* ScNb2Mn9 in C2/m: r2SCAN meta-GGA scandium 3d occupation number per atom 1.9, centre of gravity of the occupied Sc 3d states with respect to the Fermi energy -1.67 eV, niobium 4d occupation number per atom 4.5, centre of gravity of the occupied Nb 4d states with respect to the Fermi energy -1.95 eV, manganese 3d occupation number per atom 5.7, centre of gravity of the occupied Mn 3d states with respect to the Fermi energy -2.96 eV